Computed values

Sc24In7AlS48 (scandium indium aluminum sulfide) (R3) by r2SCAN → bulk modulus 87 GPa
Ti4SiC2(001) slab (Cmcm) by r²SCAN+rVV10 → surface energy 2.54 J/m2
SrAg2GeS4 (I222), (010) surface by r²SCAN+rVV10 → ionization energy 5.53 eV
Cs2Cu2TiTe4 (cesium copper titanium telluride) (C222) by r²SCAN+rVV10 → density 5.50 g/cm³, energy above competing phases -59 meV/atom, cohesive energy 3.62 eV/atom
Al8Te12S3 (C2/c) by r²SCAN+rVV10 → shear modulus 22 GPa, Young's modulus 53 GPa
AgSbTeO6 (P-31c) by r2SCAN → shear modulus 28 GPa, Young's modulus 77 GPa
intermetallic Ba3In4Bi4 (Immm) by r²SCAN+rVV10 → bulk modulus 34 GPa
Mg2ZnS3 (magnesium zinc sulfide) (Cmc21) by r²SCAN+rVV10 → volume 21.4 Å³/atom